* Rb2CeSm2Se6 [C2/m]: r2SCAN+rVV10 V/N 33.8 Å^3/atom